Calculated properties

ordered Sn$_{0.5}$Ge$_{0.5}$ [R$\bar{3}$m, no. 166] (biaxial ε$_{∥}$ = +2%, (0001) plane) was studied in GAM, where its average DOS within approximately ±0.2 eV of the Fermi level equals 0.207 states/eV per atom, its average electron speed at the Fermi level equals 4.451 10⁵ m/s, its total energy per atom referenced to zero strain equals 5.435 meV per atom and its average of the two in-plane principal stresses (tension taken as positive) equals 1.405 GPa.